Task: estimate the PBEsol result for YAlO3 (yttrium orthoaluminate) in R-3c (biaxially strained by +1.5% in the (0001) plane) (remark: without LO-TO splitting).
Answer: top zone-centre optical mode 734 cm-1

Q: What does PBE give for In6P4SbAs in Cm (remark: doubtful: the gap is so narrow that the bands may be crossed or inverted)?
A: The calculated smallest direct gap is 0.091 eV.

Task: estimate the rev-vdW-DF2 result for Ge3C5 in Cm (external pressure of 1.5 GPa).
Answer: first-shell C bond distance (max.) 1.766 Å and change in cell volume -2.855 %

Q: What does TPSS give for Lu2S3 in R-3c (remark: doubtful: the result may have an error that comes from the set-up or the analysis)?
A: The mean atomic volume is 22.0 Å³/atom.

Q: What does PBEsol give for Mo2BC (molybdenum borocarbide) in I-4m2 (biaxially strained by +2% in the (001) plane)?
A: The mean atomic volume is 10.1 Å³/atom.

Task: estimate the r2SCAN result for K2GeBr6 in Fm-3m.
Answer: enthalpy of formation -1.34 eV atom⁻¹

Task: estimate the PBEsol result for ordered PtGe0.4Si0.6 in C2/m.
Answer: volumetric mass density 12.45 g/cc, average nearest-neighbor distance 2.435 Å, length of lattice vector a 13.10 Å, unit-cell parameter b 3.844 Å, c-axis length 6.846 Å and conventional-cell β 111.2 °

Task: estimate the PBE result for TaSiCSn in Pmm2 ([001] axis strained uniaxially by -1%).
Answer: length of lattice vector a 3.001 Å, unit-cell parameter b 3.119 Å, c-axis length 7.273 Å, volumetric mass density 8.287 g/cc, average nearest-neighbor distance 2.139 Å and minimum distance from Ta to its nearest neighbors 2.693 Å

Task: estimate the MACE-MPA-0 (machine-learned potential) result for CeRhIn5 in P4/mmm (biaxially strained by -3.6% in the (001) plane).
Answer: strain-induced change in total energy 25.61 meV/atom and direction-averaged in-plane stress σip (positive for tension) -5.020 GPa

Q: What does rev-vdW-DF2 give for CoPt2NiSi4 in Pm (-3% biaxial strain in the (010) plane)?
A: The strain-induced change in total energy is 16.75 meV/atom and the direction-averaged in-plane stress σip (positive for tension) is -7.065 GPa.

Task: estimate the PBE result for CoPt3GeSi3 in Pm.
Answer: length of lattice vector a 5.504 Å, unit-cell parameter b 3.566 Å, c-axis length 6.009 Å, volumetric mass density 11.28 g/cc, average nearest-neighbor distance 2.403 Å and conventional-cell β 90.71 °

Q: What does r2SCAN give for ScP2S4I in P4/mmm?
A: The enthalpy of formation is -0.50 eV atom⁻¹.

Task: estimate the PBEsol result for ordered Hf0.5Zr0.5O2 in P-4m2 (remark: without LO-TO splitting).
Answer: top zone-centre optical mode 656 cm-1

Q: What does GFN1-xTB (tight binding) give for GeSi5 in P3m1?
A: The C44 is 39.38 GPa, the Hill-averaged Poisson ratio is 0.273, the HV (empirical estimate) is 6.711 GPa, the aggregate compressional wave velocity VP is 7.341 km/s, the transverse wave speed cT in a polycrystalline solid is 4.102 km/s and the Debye temperature derived from elastic moduli is 482.8 K.

Q: What does PBEsol give for ZnReS4 in P2/m?
A: The enthalpy of formation is -0.32 eV atom⁻¹.

Task: estimate the PBE result for SnSi4C5 in I-4m2.
Answer: lowest Γ-point phonon frequency excluding acoustic modes (imaginary reported as negative) 139.8 cm-1

When unstrained GaSe (γ, R3m) is measured, the highest zone-centre phonon is 307.4 cm⁻¹ (single crystal, 298 K, A1 mode, Raman scattering).
Q: What does PBE+D3(BJ) give for γ-GaSe in R3m (-1% biaxial strain in the (0001) plane) (remark: without LO-TO splitting)?
A: The top zone-centre optical mode is 314 cm-1.

In the lab, C (Fd-3m) shows a band gap of 5.47 eV (diamond, 300 K).
Task: estimate the vdW-DF-cx result for diamond (carbon).
Answer: calculated bandgap energy 4.10 eV

Task: estimate the PET-OMat-S (machine-learned potential) result for ordered Ge0.25Si0.75O2 in P2/m (uniaxial strain ∥ [100]: -3.6%, transverse dimensions constant).
Answer: strain-induced change in total energy 13.14 meV/atom and axial stress under uniaxial loading (tensile positive) -14.37 GPa

Q: What does PBE give for PtHgPb in Imma?
A: The N(E) within ~0.2 eV of EF is 0.412 states/eV per atom.

Q: What does r2SCAN give for Ni20B6Sn3 in Fm-3m ([111] axis strained uniaxially by -3%) (remark: doubtful)?
A: The magnetic moment per atom is 0.03 μB per atom.

Task: estimate the MACE-MPA-0 (machine-learned potential) result for HfWV2O8 in Pmmm.
Answer: mean atomic volume 11.7 Å³/atom

Q: What does PBE give for CoGe3 in P42/mnm?
A: The N(E) within ~0.4 eV of EF is 0.525 states/eV per atom.

Experiment gives SrO (NaCl type, Fm-3m) a formation enthalpy of -592 kJ/mol (298 K).
Task: estimate the TPSS result for SrO (strontium oxide) in P63/mmc (wurtzite starting geometry).
Answer: enthalpy of formation -2.72 eV atom⁻¹